* bare Mo(110), reaction WCl5 → WCl4* + Cl*, 1.12 nm² cell: r2SCAN+rVV10 (remark: a structure isn't fully relaxed) d$_{TS}$(W–Cl) of the bond cleaved in the reaction 2.82 Å, lower bound on the imaginary frequency of the transition state 58 cm⁻¹
* bare Cu(111) slab, reaction Ru(EtCp)2 → C14H17Ru* + H* (by C-H scission; Ru(EtCp)2 = bis(ethylcyclopentadienyl)ruthenium) at a full inhibitor layer of 1-hexene (bound by BuCHCH2 → C6H11* + ½ H2; 2.7 per nm²), less one molecule per cell,, 1.48 nm² cell, gas at 10 Pa: transition-state theory on rev-vdW-DF2//r2SCAN+rVV10 (remark: not checked against measurements; an unconfirmed saddle; assumes that the H is carried off; with estimated vibrations) log10 of the site-normalized net reaction rate in s⁻¹ at 150 °C, with competing channels neglected -3.1, log10 of the site-normalized net reaction rate in s⁻¹ at 250 °C, with competing channels neglected -2.6, log10 of the site-normalized net reaction rate in s⁻¹ at 350 °C, with competing channels neglected -2.2
* bare W(110) slab, reaction Hf(NMe2)4 → C8H23HfN4* + H* (by C-H scission; Hf(NMe2)4 = tetrakis(dimethylamido)hafnium) at a full inhibitor layer of dichlorodimethylsilane (bound by SiMe2Cl2 → SiC2H6* + 2 Cl*; 2.0 per nm²), 1.48 nm² cell, gas at 10 Pa: transition-state theory on rev-vdW-DF2//r2SCAN+rVV10 (remark: not checked against measurements; the inhibitors move aside, over an unknown barrier; with estimated vibrations) Arrhenius activation energy of the reaction from the adsorbed state at 250 °C 0.35 eV, lg(k/s⁻¹) for the reaction starting from the adsorbed state, 250 °C 5.2, log10(k$_{rev}$/s⁻¹) at 250 °C 7.2, lg of the reactive collision probability at the surface at 250 °C -8.8
* amorphous Si2N2O with 1.7 NH2, 3.4 OH and 3.4 NH per nm², bis(ethylcyclopentadienyl)ruthenium adsorbed on a full inhibitor layer of (dimethylamino)trimethylsilane (bound by SiMe3(NMe2) + H* → SiC3H9* + C2H7N; 2.5 per nm²), less one molecule per cell,, 1.18 nm² cell: r2SCAN+rVV10 (remark: not checked against measurements; one patch of a glass that a learned potential made; the slab has a lower form) molecular adsorption energy, E(surface + molecule) − E(surface) − E(molecule) -0.78 eV
* OH-terminated amorphous SiO$_{2}$ (4.1 OH nm⁻²), reaction O-H* + Co(iPr-amd)2 → O-Co(iPr-amd)* + HiPr-amd (Co(iPr-amd)2 = bis(N,N'-diisopropylacetamidinato)cobalt), 1.45 nm² cell: ωB97M-V//r2SCAN+rVV10 (remark: not checked against measurements; one patch of a glass that a learned potential made; the slab has a lower form) ΔE, separated reactants → separated products, annealed surface -0.59 eV
* bare Ru(0001) slab, (tert-butylimido)tris(dimethylamido)tantalum adsorbed on a full inhibitor layer of (dimethylamino)trimethylsilane (bound by SiMe3(NMe2) → SiC5H14N* + ½ H2; 1.9 per nm²), 1.57 nm² cell: transition-state theory on optB88-vdW//r2SCAN+rVV10 (remark: not checked against measurements; with estimated vibrations) log10 of the rate constant for non-dissociative desorption in s⁻¹ at 150 °C 9.6, log10 of the rate constant for non-dissociative desorption in s⁻¹ at 250 °C 11.6, log10 of the rate constant for non-dissociative desorption in s⁻¹ at 350 °C 12.9
* TiN(111), with a full layer of O in the places of the next N, and H on one O in three, carrying the product of Ru(chd)(CO)3 → Ru(chd)(CO)2* + CO, H2 adsorbed, 0.93 nm² cell: r2SCAN+rVV10 (remark: not checked against measurements) molecular adsorption energy, E(surface + molecule) − E(surface) − E(molecule) -0.11 eV
* amorphous Si3N4 with 4.3 F and 4.3 NH per nm², reaction F* + Hf(OtBu)4 → OtBu* + HfF(OtBu)3 (Hf(OtBu)4 = tetrakis(tert-butoxo)hafnium), 1.16 nm² cell, gas at 10 Pa: transition-state theory on ωB97M-V//r2SCAN+rVV10 (remark: r2SCAN+rVV10 missed its lab check on sticking probabilities; crowded by its periodic images; its edge-sharing tetrahedra may be unusually reactive; one patch of a glass that a learned potential made; the slab has a lower form; with estimated vibrations) log10 of the site-normalized net reaction rate in s⁻¹ at 150 °C, with competing channels neglected -3.2, log10 of the site-normalized net reaction rate in s⁻¹ at 250 °C, with competing channels neglected -3.6, log10 of the site-normalized net reaction rate in s⁻¹ at 350 °C, with competing channels neglected -3.9, log10 of the site-normalized net reaction rate in s⁻¹ at 450 °C, with competing channels neglected -4.1
* unpassivated a-Al$_{2}$O$_{3}$ slab without adsorbates, tetrakis(dimethylamido)hafnium adsorbed on a full inhibitor layer of aniline (bound by aniline → C6H6N* + H*; 2.7 per nm²), 1.11 nm² cell: r2SCAN+rVV10 (remark: one patch of a glass that a learned potential made) shortest Hf–H distance between the molecule and an inhibitor (Hf in the molecule, H in the inhibitor) 3.17 Å, precursor Hf height above the top non-hydrogen atom of the undisturbed layer 0.4 Å, adsorbate net charge from Bader analysis -0.01 e
* amorphous WO3 with 4.1 OH per nm² (a model of tungsten's native oxide), reaction [C4H9O3P]H* + HfCl4 → [C4H9O3P]HfCl3* + HCl at a full inhibitor layer of butylphosphonic acid (bound by BuPO3H2 + OH* → PC4H10O3* + H2O; 1.4 per nm²), less one molecule per cell,, 1.46 nm² cell: r2SCAN+rVV10 (remark: one patch of a glass that a learned potential made) TS bond length of the reacting H–Cl pair 1.45 Å, TS bond length of the reacting Hf–O pair 2.21 Å, TS bond length of the reacting O–H pair 1.34 Å, TS bond length of the reacting Hf–Cl pair 2.69 Å
* a-MoO$_{3}$ with 4.1 OH/nm² (Mo native oxide model), H2 adsorbed on a full inhibitor layer of butanethiol (bound by BuSH + OH* → C4H9S* + H2O; 4.1 per nm²), 1.46 nm² cell: optB88-vdW//r2SCAN+rVV10 (remark: r2SCAN+rVV10 missed its lab check on layers' densities and losses; one patch of a glass that a learned potential made) molecular adsorption energy, E(surface + molecule) − E(surface) − E(molecule) -0.10 eV
* OH-terminated amorphous HfO$_{2}$ (6.7 OH nm⁻²), reaction O-[C8H11O2Si]* + HfCp(NMe2)3 → O-Hf(C5H5)(NMe2)2* + [C8H11O2Si]NMe2* (HfCp(NMe2)3 = (cyclopentadienyl)tris(dimethylamido)hafnium) at a full inhibitor layer of trimethoxy(phenyl)silane (bound by SiPh(OMe)3 + H* → SiC8H11O2* + CH4O; 2.5 per nm²), less one molecule per cell,, 1.19 nm² cell: optB88-vdW//r2SCAN+rVV10 (remark: not checked against measurements; a spectator ligand has slipped on or left its metal; one patch of a glass that a learned potential made; other bonds change too; the reference layer relaxed to a lower form) final-state energy with products adsorbed, relative to reactants at infinite separation 0.41 eV
* hydroxylated monoclinic ZrO2(-111), with 4.5 bridging OH per nm², carrying the product of Ru(acac)2(CO)2 → Ru(acac)(CO)2* + acac*, reaction Ru(acac)(CO)2* + H2 → RuH(CO)2* + Hacac, 1.33 nm² cell: r2SCAN+rVV10 (remark: the precursor's own reaction is doubtful) longer of the two scissile Ru–O bond lengths in the TS geometry 3.14 Å, lower bound on the imaginary frequency of the transition state 314 cm⁻¹, zero-point energy of the transition state less that of the separated reactants 0.12 eV
* OH-terminated hexagonal La$_{2}$O$_{3}$(0001) at a coverage of 10.0 OH nm⁻², reaction [C4H9S]* + Hf(NMe2)4 → NMe2* + [C4H9S]Hf(NMe2)3 (Hf(NMe2)4 = tetrakis(dimethylamido)hafnium) at a full inhibitor layer of butanethiol (bound by BuSH + OH* → C4H9S* + H2O; 5.8 per nm²), less one molecule per cell,, 1.20 nm² cell: optB88-vdW//r2SCAN+rVV10 (remark: not checked against measurements; from a constrained structure, not a true saddle; other bonds change too; the slab has a lower form; the surface has many forms, and lower ones may exist) transition-state level, with the zero of energy at the separated reactants 3.41 eV, energy barrier with respect to the adsorbed state 4.42 eV